{"formula": "layered hexagonal (held flat) GaN with Be on 25% of the cation sites and Ge on 25% of the cation sites", "case": "stress-free, one quasi-random Ga24Be12Ge12N48 cell", "xc": "HSE06 on r2SCAN+rVV10 geometries", "remark": "this method missed its lab check", "computed band gap (counting any defect levels) [eV]": 1.91}
{"formula": "Ge-substituted Pbca Hf0.25Zr0.75O2 (antipolar orthorhombic), Ge/(all cations) = 3.12%", "case": "stress-free, one quasi-random Zr24Hf7GeO64 cell", "xc": "r2SCAN+rVV10", "remark": "not checked against measurements", "computed band gap (counting any defect levels) [eV]": 3.98}
{"formula": "polar orthorhombic (Pca21) HfO2 with Sc on 6.25% of the cation sites and Mo on 3.12% of the cation sites", "case": "stress-free, one quasi-random Hf29Sc2MoO64 cell, uniform polarization reversal with the polar and spacer layers swapping roles", "xc": "HSE06 on r2SCAN+rVV10 geometries", "remark": "another path to the same state is lower", "computed band gap (at the transition state) [eV]": 3.58}
{"formula": "polar orthorhombic (Pca21) HfO2 with Sc on 6.25% of the cation sites and compensating vacancies on 1.56% of the O sites", "case": "(001) film at +2% biaxial strain, one quasi-random Hf30Sc2O63 cell, uniform polarization reversal with the polar and spacer layers swapping roles", "xc": "HSE06 on r2SCAN+rVV10 geometries", "computed band gap (at the transition state) [eV]": 5.23}
{"formula": "non-polar orthorhombic (Pbcn) HfO2 with Ca on 6.25% of the cation sites and W on 6.25% of the cation sites", "case": "stress-free, one quasi-random Hf28Ca2W2O64 cell", "xc": "DFT (PBEsol)", "remark": "not checked against measurements", "computed band gap (counting any defect levels) [eV]": 2.91}
{"formula": "layered hexagonal ZnS doped with 4.17 cat% Mg, held flat", "case": "stress-free, one quasi-random Zn46Mg2S48 cell", "xc": "r2SCAN+rVV10", "remark": "the same calculation in HSE06 missed its lab check", "computed band gap (counting any defect levels) [eV]": 1.93}
{"formula": "antipolar orthorhombic (Pbca) Hf0.5Zr0.5O2 with Sr on 3.12% of the cation sites and compensating vacancies on 1.56% of the O sites", "case": "clamped to the polar phase's (001) plane at -2% biaxial strain, in its own lowest orientation, one quasi-random Zr16Hf15SrO63 cell", "xc": "DFT-LDA", "remark": "not checked against measurements", "computed band gap (counting any defect levels) [eV]": 3.91}
{"formula": "Al,Ta co-doped antipolar orthorhombic Pbca Hf0.5Zr0.5O2 with 6.25% Al and 6.25% Ta on the cation sites", "case": "clamped to the polar phase's (001) plane at +2% biaxial strain, in its own lowest orientation, one quasi-random Hf14Zr14Al2Ta2O64 cell", "xc": "HSE06 on r2SCAN+rVV10 geometries", "remark": "not checked against measurements", "computed band gap (counting any defect levels) [eV]": 5.16}